Simulation summary

chalcopyrite CdSiAs2 in I-42d, tetragonal / LAK / theoretical band gap 1.16 eV [measured: band gap 1.55 eV (chalcopyrite, 298 K, direct)]
Ca2MgHgAs4 in I-4m2, on the lattice of Ba2MgHgAs4 / PBEsol / density of states within about 0.2 eV of the Fermi energy 0.242 states/eV per atom
YNi4Cd in F-43m / SCAN+rVV10 / theoretical band gap 0.00 eV
stannite-type CuMn2InSe4 in I-42m, +1% uniaxial strain along [110] / MACE-MPA-0 (machine-learned potential) / average volume per atom 25.7 Å³/atom
Sn3Si6C in Imm2, orthorhombic, +0.5% biaxial strain parallel to (001) / r2SCAN / strain energy 0.481 meV/atom / mean in-plane stress σ∥ (positive = tensile) 0.696 GPa
PuAsTe in P4/nmm, tetragonal / WC / density of states within about 0.2 eV of the Fermi energy 2.366 states/eV per atom / spin polarisation in the vicinity of the Fermi level 90.15 % / maximum local spin moment 4.737 μB
C4F6 in R-3m, rhombohedral / rVV10 (remark: doubtful) / average electron effective mass 6.82 m₀
Ni2WTiSi2 in P2_1/m, monoclinic / PBEsol / density of states within about 0.4 eV of the Fermi energy 0.620 states/eV per atom
V6RuCo in Pm-3 / PBEsol / ν_VRH 0.306 / longitudinal sound velocity vl (polycrystalline) 7.009 km/s / polycrystalline transverse sound velocity 3.706 km/s / Debye temperature from elastic constants 529.5 K
InGeP in P3m1, -0.75% biaxial strain in the (0001) plane / PET-OMat-S (machine-learned potential) / strain energy 1.174 meV/atom / mean in-plane stress σ∥ (positive = tensile) -0.985 GPa
Cu5Ta3 in P4/mmm, tetragonal, +1.6% biaxial strain parallel to (001) / r2SCAN (remark: doubtful) / strain energy 4.162 meV/atom
InCo6Fe5 in Immm, orthorhombic, -0.8% biaxial strain parallel to (001) / HISS / magnetic moment per atom 2.09 μB/atom
YbCl2 in Pnnm, orthorhombic / r2SCAN (remark: 4f levels left out) / Hill-averaged shear modulus GH 16.32 GPa / polycrystalline Young's modulus (Hill) 41.22 GPa / ν_VRH 0.263 / longitudinal sound velocity vl (polycrystalline) 3.160 km/s / polycrystalline transverse sound velocity 1.793 km/s
C3H6N2S in P2_1/c, monoclinic, at a pressure of 2 GPa / rVV10 / minimum optical phonon frequency ω_min at the Γ point (imaginary modes negative) 26.97 cm-1
LuScMn4C4 in F222, +3.6% biaxial strain in the (001) plane / r2SCAN+SOC / density of states within about 0.2 eV of the Fermi energy 0.765 states/eV per atom
Cs2TeCl4Br2 in I4/mmm, tetragonal / r2SCAN / directionally averaged hole effective mass (harmonic mean) 1.488 m₀
In3GaP4 in Amm2 / r2SCAN / average volume per atom 24.3 Å³/atom
C14H10Cl4FeO2S7 in P-1, triclinic / vdW-DF-cx / magnetic moment per atom 0.13 μB/atom
FeLuSr2O6 in Fm-3m, cubic, +2% biaxial strain parallel to (001) / PBEsol (remark: not the ground state) / magnetic moment per atom 0.30 μB/atom
CsRb2ReO4 in I-4, -2.4% uniaxial strain along [110] / r2SCAN / theoretical minimum vertical band gap 2.441 eV
Pd3MnLa2P4 in P-4m2, tetragonal / r2SCAN (remark: not the ground state) / bulk modulus 114 GPa
Mg3BeSeTe3 in Amm2, orthorhombic / MACE-MPA-0+D3(BJ) (machine-learned potential) / E_form -0.77 eV atom⁻¹
Rb3KCu2Sb2 in Pm, -2.4% uniaxial strain along [100] / r2SCAN / average volume per atom 35.2 Å³/atom
Fr2AsOF5 in I4mm, tetragonal, [110] axis strained by -2.4%, remaining dimensions unchanged / PBEsol / strain energy 1.696 meV/atom / σ (uniaxial, tension positive) -0.665 GPa
MgCuSTe in P4/mmm, at 3 GPa / MS-B86bl / density of states within about 0.2 eV of the Fermi energy 0.398 states/eV per atom / Fermi velocity averaged over the Fermi surface 5.300 10⁵ m/s
Al2Ga2NP3 in P3m1, trigonal, uniaxial strain ∥ [0001]: +1.5% / PBEsol / average volume per atom 17.8 Å³/atom
Ni2Pt2Co3Mn in P-4m2, tetragonal, at a pressure of 16 GPa / LDA / density of states within about 0.2 eV of the Fermi energy 1.300 states/eV per atom / spin polarisation in the vicinity of the Fermi level -7.49 % / maximum local spin moment 2.815 μB
Al4Pt3Ni3Co2 in Pm, monoclinic, at a pressure of 5 GPa / r2SCAN / d_max from Pt to its first coordination shell 2.761 Å / dilatation ΔV/V -2.609 %
NpSi in P2_1/m, monoclinic, +3% biaxial strain parallel to (100) / PBEsol+SOC / theoretical band gap 0.00 eV
SnCuAu2 in R3m, rhombohedral / HSE06 / density of states within about 0.2 eV of the Fermi energy 0.268 states/eV per atom / Fermi velocity averaged over the Fermi surface 12.10 10⁵ m/s
Al2MoTi3 in P-3m1, trigonal / PBEsol / E_form -0.38 eV atom⁻¹
La5CSe4 in I4, tetragonal / PBEsol / density of states within about 0.2 eV of the Fermi energy 0.492 states/eV per atom / Hill-averaged shear modulus GH 39.81 GPa / polycrystalline Young's modulus (Hill) 101.7 GPa / C11 162.7 GPa / C12 46.86 GPa / C13 25.27 GPa